DFT results

At the r2SCAN level, Ca2AgSn (Fm-3m) shows an electrons per atom (filled shells, Ag 4d) of 9.9, a band centre from the Fermi level (filled shells, Ag 4d) of -4.71 eV, an electrons per atom (filled shells, Sn 5s) of 1.7, a band centre from the Fermi level (filled shells, Sn 5s) of -7.09 eV, an electrons per atom (filled shells, Sn 5p) of 4.2 and a band centre from the Fermi level (filled shells, Sn 5p) of -1.55 eV. At the r2SCAN level, Mg10Ag3Au3 (P-62m) shows an electrons per atom (filled shells, Ag 4d) of 9.9, a band centre from the Fermi level (filled shells, Ag 4d) of -5.47 eV, an electrons per atom (filled shells, Au 5d) of 9.8 and a band centre from the Fermi level (filled shells, Au 5d) of -5.08 eV. At the r²SCAN+rVV10 level, Bi3Se4 (R-3m) shows an electrons per atom (filled shells, Bi 6s) of 2.0, a band centre from the Fermi level (filled shells, Bi 6s) of -11.52 eV, an electrons per atom (filled shells, Bi 6p) of 2.4, an electrons per atom (filled shells, Se 4p) of 4.5 and a band centre from the Fermi level (filled shells, Se 4p) of -3.67 eV. At the r2SCAN level, Y₂Co₅B₄ (yttrium cobalt boride) (Fmmm) shows an electrons per atom (filled shells, Y 4d) of 2.1, a band centre from the Fermi level (filled shells, Y 4d) of -3.24 eV, an electrons per atom (filled shells, Co 3d) of 7.8, a band centre from the Fermi level (filled shells, Co 3d) of -2.41 eV, an electrons per atom (filled shells, B 2p) of 2.6 and a band centre from the Fermi level (filled shells, B 2p) of -3.98 eV. According to r2SCAN, Fr₄O₈P₂Pd (P1̄) has an electrons per atom (filled shells, Pd 4d) of 8.6, a band centre from the valence band top (filled shells, Pd 4d) of -1.57 eV, an electrons per atom (filled shells, P 3p) of 1.1, a band centre from the valence band top (filled shells, P 3p) of -5.20 eV, an electrons per atom (filled shells, O 2p) of 5.1 and a band centre from the valence band top (filled shells, O 2p) of -3.08 eV. At the r2SCAN level, the Mn-Au-Al compound MnAuAl (P4/mmm) shows an electrons per atom (filled shells, Mn 3d) of 5.7, a band centre from the Fermi level (filled shells, Mn 3d) of -3.05 eV, an electrons per atom (filled shells, Au 5d) of 9.6, a band centre from the Fermi level (filled shells, Au 5d) of -5.66 eV, an electrons per atom (filled shells, Al 3p) of 2.5 and a band centre from the Fermi level (filled shells, Al 3p) of -4.43 eV. According to r2SCAN, TmHg3 (P63/mmc) has an electrons per atom (filled shells, Tm 5d) of 2.7, a band centre from the Fermi level (filled shells, Tm 5d) of -2.61 eV, an electrons per atom (filled shells, Hg 5d) of 9.9 and a band centre from the Fermi level (filled shells, Hg 5d) of -7.81 eV. According to r²SCAN+rVV10, FrTl5Br6 (C2/m) has an electrons per atom (filled shells, Tl 6s) of 2.0, a band centre from the valence band top (filled shells, Tl 6s) of -3.74 eV, an electrons per atom (filled shells, Tl 6p) of 0.8, an electrons per atom (filled shells, Br 4p) of 5.4 and a band centre from the valence band top (filled shells, Br 4p) of -1.72 eV. According to r²SCAN+U, KNpO₈S₂ (P1̄) has an electrons per atom (filled shells, S 3p) of 1.2, a band centre from the valence band top (filled shells, S 3p) of -8.23 eV, an electrons per atom (filled shells, O 2p) of 4.8 and a band centre from the valence band top (filled shells, O 2p) of -4.90 eV. According to r2SCAN, the Zr-Rh-Ir-In compound ZrRhIrIn (I4̄m2) has an electrons per atom (filled shells, In 5s) of 1.1, a band centre from the Fermi level (filled shells, In 5s) of -6.85 eV, an electrons per atom (filled shells, In 5p) of 2.3 and a band centre from the Fermi level (filled shells, In 5p) of -3.72 eV. At the r2SCAN level, Sc5RuAl4 (P4/mmm) shows an electrons per atom (filled shells, Sc 3d) of 1.9, a band centre from the Fermi level (filled shells, Sc 3d) of -1.87 eV, an electrons per atom (filled shells, Ru 4d) of 7.4, a band centre from the Fermi level (filled shells, Ru 4d) of -2.16 eV, an electrons per atom (filled shells, Al 3p) of 2.4 and a band centre from the Fermi level (filled shells, Al 3p) of -2.58 eV. At the r²SCAN+U+rVV10 level, Br₂ClMn (Pnna) shows an electrons per atom (filled shells, Mn 3d) of 5.1, a band centre from the Fermi level (filled shells, Mn 3d) of -4.03 eV, an electrons per atom (filled shells, Br 4p) of 5.3, a band centre from the Fermi level (filled shells, Br 4p) of -2.29 eV, an electrons per atom (filled shells, Cl 3p) of 5.5 and a band centre from the Fermi level (filled shells, Cl 3p) of -2.48 eV. According to r2SCAN, pyrochlore Eu₂O₇Sn₂ has an electrons per atom (filled shells, Eu 5d) of 1.1, a band centre from the valence band top (filled shells, Eu 5d) of -2.76 eV, an electrons per atom (filled shells, Eu 4f) of 6.2, a band centre from the valence band top (filled shells, Eu 4f) of -0.94 eV, an electrons per atom (filled shells, Sn 5s) of 0.7 and a band centre from the valence band top (filled shells, Sn 5s) of -6.38 eV. At the r2SCAN level, KTl2F8 (C2/m) shows an electrons per atom (filled shells, K 3p) of 6.0, a band centre from the valence band top (filled shells, K 3p) of -8.85 eV, an electrons per atom (filled shells, Tl 6s) of 0.6, a band centre from the valence band top (filled shells, Tl 6s) of -4.39 eV, an electrons per atom (filled shells, Tl 6p) of 0.5 and a band centre from the valence band top (filled shells, Tl 6p) of -2.33 eV. According to r²SCAN+rVV10, C16H20FeN14S2 (P-1) has an electrons per atom (filled shells, Fe 3d) of 6.6, a band centre from the valence band top (filled shells, Fe 3d) of -0.92 eV, an electrons per atom (filled shells, C 2p) of 2.5, a band centre from the valence band top (filled shells, C 2p) of -6.61 eV, an electrons per atom (filled shells, N 2p) of 3.1 and a band centre from the valence band top (filled shells, N 2p) of -5.61 eV. At the r2SCAN level, Ti₆GaC₃ (titanium gallium carbide) (P2₁/m) shows an electrons per atom (filled shells, C 2p) of 3.4 and a band centre from the Fermi level (filled shells, C 2p) of -3.42 eV.